Computed values

Q: What does RPBE give for interstitial H at the Al3Sc(111)/Ru(0001) coincidence interface (Γ = 1/0.87 atoms/nm², 3:13 interface supercell, twisted by 16.1°, Ru lattice strained 2.7% and 2.7%) (remark: not checked against measurements; an idealized interface, with no sites tried inside the Ru)?
A: The most negative segregation energy from an interstitial site in bulk Al3Sc (negative if segregation is favoured) is -0.61 eV.

Task: estimate the HSE06 on r2SCAN geometries result for an O atom (bonded to 2 In and 2 Zn; 2.80 Å from the defect) at an O vacancy (charge 0; the missing O was bonded to 1 In, 1 Ga and 1 Zn; nearest metals Ga at 1.6 Å, In at 1.8 Å, Zn at 1.9 Å, Zn at 3.1 Å and Zn at 3.1 Å) in amorphous InGaZnO4 of low density (5.53 g/cm³) (remark: such values missed their lab check; a learned potential made the glass; includes a lasting rearrangement of the glass).
Answer: ¹⁷O QCC (C_Q) 2.24 MHz

Task: estimate the LC-ωPBE-D3(BJ)/SMD//B3LYP-D4 result for rupture of the silicon–carbon bond of the low-k organosilicate model compound SiF3-CH3 by the HF2⁻ anion in an aqueous medium (microsolvated by 4 extra waters, 1 mol/L etchant, associative route) (remark: this method missed its lab check; the change with temperature is unreliable).
Answer: decadic logarithm of the Eyring–Polanyi rate per bond in s⁻¹ at 80 °C with etchant at 1 mol dm⁻³ -5.9

Q: What does transition-state theory on ωB97M-V//r2SCAN+rVV10 give for the reaction [C5H9O2]* + Hf(NMe2)4 → NMe2* + [C5H9O2]Hf(NMe2)3 (Hf(NMe2)4 = tetrakis(dimethylamido)hafnium) at a full inhibitor layer of pivalic acid (bound by tBuCOOH + OH* → C5H9O2* + H2O; 2.8 per nm²) on amorphous SiO2 with 4.1 OH per nm² (1.45 nm² cell, gas at 10 Pa) (remark: not checked against measurements; an unconfirmed saddle; one patch of a glass that a learned potential made; the slab has a lower form; with estimated vibrations)?
A: The log10 of the net turnover frequency in s⁻¹ at 150 °C, neglecting competing reactions is -15.8, the log10 of the net turnover frequency in s⁻¹ at 250 °C, neglecting competing reactions is -14.2 and the log10 of the net turnover frequency in s⁻¹ at 350 °C, neglecting competing reactions is -13.2.

Task: estimate the DFT-PBEsol result for ZrO2:Gd (Pca2₁, 6.25% cation-site substitution, 1.56% of O sites vacant for charge balance) ((001)-oriented film at -3% epitaxial strain, biaxial, one Zr30Gd2O63 special quasirandom structure, uniform switching through the Pbcm phase, oxygen ions passing through the cation planes) (remark: the same calculation in r2SCAN+rVV10 missed its lab check; real films switch at far lower fields).
Answer: intrinsic coercive field from the maximum slope of the switching path, forward 18.6 MV/cm and backward intrinsic coercive field (maximum-slope estimate from the switching path) 15.5 MV/cm

Q: What does HSE06 + Boltzmann transport with a constant mean free path give for CaAu (space group Cmcm) (after r2SCAN structural relaxation, unit cell with a < c < b) (remark: the same calculation in r2SCAN missed its lab check; a component's sign depends on the scattering that is assumed)?
A: The ordinary RH (B ∥ a, B → 0, 295 K) is 0.932 ×10⁻¹⁰ m³/C, the ordinary RH at 295 K (H ∥ b, low-field limit, negative if electron-like) is -0.258 ×10⁻¹⁰ m³/C, the weak-field ordinary Hall constant at 295 K for a c-axis field (positive if hole-like) is -1.63 ×10⁻¹⁰ m³/C and the direction-averaged initial slope dρ_H/dB of the ordinary Hall resistivity at 295 K (negative if electron-like) is -0.319 ×10⁻¹⁰ m³/C.

Q: What does LDA on r2SCAN+rVV10 geometries give for a free-standing (111) film of 5 cation layers cut from polar orthorhombic (Pca21) HfO2 (polar axis c, with 4 H2O taken up on each face per 45 Å² cell) (remark: not checked against measurements)?
A: The E(parent bulk) − E(monoclinic P21/c bulk) is 48.6 meV per cation.

Q: What does rev-vdW-DF2 give for CoAl(110) (Al/Co termination) with a cyclopentadienyl adlayer (0.91 nm² surface supercell) (remark: not checked against measurements)?
A: The average formation energy per adsorbate with respect to CH4 and H2 gases, 1.1 adsorbates/nm² is 4.64 eV, the average formation energy per adsorbate with respect to CH4 and H2 gases, 2.2 adsorbates/nm² is 4.61 eV, the average formation energy per adsorbate with respect to CH4 and H2 gases, 3.3 adsorbates/nm² is 4.96 eV and the average formation energy per adsorbate with respect to CH4 and H2 gases, 4.4 adsorbates/nm² is 5.07 eV.